Calculated properties

LDA predicts that a neutral missing Sb atom (site 1 of 2) in Ga3AsSb2 (P3m1) (24-atom cell, from the pure elements) (remark: doubtful: it includes the strain energy of another functional's geometry) has a formation enthalpy of 2.82 eV.
PBE+D3(BJ) predicts that a neutral missing P atom in CdZnP2S6 (C2) (30-atom cell) has a theoretical widest band gap in the vicinity of the Fermi level of 0.565 eV and a theoretical energy gap between occupied and unoccupied states of 0.286 eV.
PBEsol predicts that CsVF4 (P-62m) has a cell length a of 9.605 Å, a c lattice constant of 3.893 Å, a D_calc of 4.162 g/cm3, a mean nearest-neighbour distance of 2.108 Å and an average distance d_avg from V to the 6 nearest atoms of 1.926 Å.
PBE gives a neutral missing Hg atom in Mg6HgSn (P4/mmm) (32-atom cell, from the pure elements) (remark: doubtful) a formation enthalpy of 1.44 eV.
SevenNet-0 (machine-learned potential) gives Bi3GaO6 (R3) an atomic volume of 14.9 Å³/atom.
PW91 gives SnGeC2 (R3m) a theoretical energy gap of 1.28 eV.
Experiment gives PbS (phase not stated) a band gap of 0.41 eV (bulk value). HSE06@PBE predicts that PbS (P63mc) has a theoretical widest band gap in the vicinity of the Fermi level of 0.758 eV and a theoretical energy gap between occupied and unoccupied states of 0.758 eV.
r2SCAN gives V2MnFe(110) surface (P4/mmm) (6.0 Å film) (remark: doubtful) a surface energy of 2.34 J m-2.
optB88-vdW gives V substituting for Ti in ZrTiN2 (R-3m) (14.3% V) an electronic DOS in a window of about ±0.4 eV centered on the Fermi energy of 0.425 states/eV per atom.
In the lab, Ga0.6In0.4P (alloy, F-43m) shows a band gap of 1.85 eV (approximate, 30-35 nm film made by In ion implantation into GaP(111) and annealing). PBE0@PBE gives In2Ga3P5 (Imm2) a theoretical lowest direct band-gap energy E_dir of 2.277 eV.
MS2 predicts that a nanosheet of Hf3S4Se2 has a theoretical widest band gap in the vicinity of the Fermi level of 0.915 eV and a theoretical energy gap between occupied and unoccupied states of 0.915 eV.
PBE+D3(BJ) predicts that BiSbSeSTe (P2/m) has a D_calc of 6.707 g/cm3, a mean nearest-neighbour distance of 2.811 Å, a cell length a of 7.140 Å, a unit cell dimension b of 4.126 Å, a c lattice constant of 9.836 Å and a β (conventional cell) of 103.4 degrees.
PBE predicts that cubic CsI(110) surface (16.5 Å film) has a mean nearest-neighbour distance of 3.999 Å, a separation of the film's two opposite outermost atomic planes of 13.18 Å and a min. internuclear distance of 3.964 Å.
Measurements on Ga2O3 (R-3c) find a smallest direct gap of 5.32 eV (corundum). HSE06@PBE predicts that α-Ga2O3 (R-3c) has a theoretical lowest direct band-gap energy E_dir of 4.173 eV.
SCAN gives a neutral Si vacancy in SiC (I-4m2) (under +1% of biaxial strain in the (001) plane, 32-atom cell, Si-rich) (remark: doubtful: it includes the strain energy of another functional's geometry) a formation enthalpy of 7.67 eV.
PBE+D3(BJ) predicts that a sheet of LiBiCl4 (C2/m) (2 layers) has a mean nearest-neighbour distance of 2.631 Å, a thickness between the outermost atoms of 9.052 Å and a mean interlayer d-spacing of 5.926 Å.
PBEsol gives Sc3AlN4(010) surface (C2/m) (7.8 Å film) an electron affinity (EA) of 2.92 eV.
PBE gives the (010) surface of M'-YTaO4 (P2/c) (16.6 Å film) an electron affinity (EA) of 3.48 eV.
PBE predicts that epsilon-In2S3(10-11) surface (5.5 Å film) has a mean nearest-neighbour distance of 2.470 Å, a separation of the film's two opposite outermost atomic planes of 5.074 Å and a min. internuclear distance of 2.399 Å.
PBE gives Au at the Hg position (site 4 of 4) in Hg4ZnSe5 (R3m) (25% Au) a cell length a of 4.303 Å, a c lattice constant of 52.91 Å, a ⟨dNN⟩ (dopant site, 4-fold coordination) of 2.599 Å and a lattice volume change on a per-atom basis of -3.580 %.
PBEsol predicts that MnCoSi(100) surface (Pnma) (8.4 Å film) has an electronic DOS in a window of about ±0.2 eV centered on the Fermi energy of 0.729 states/eV per atom, a spin polarization around the Fermi energy of -22.03 % and a largest atomic spin magnetic moment of 3.261 μ_B.
PBEsol predicts that the (11-20) surface of AlBNAs (R3m) (8.1 Å film) has a valence band maximum below the vacuum level of 4.87 eV.
HSE03 predicts that GaAl4P5(11-20) surface (R3m) (7.7 Å film) has a valence band maximum below the vacuum level of 6.06 eV.
PBE gives GaAlNAs (P3m1) an electronic DOS in a window of about ±0.4 eV centered on the Fermi energy of 0.115 states/eV per atom.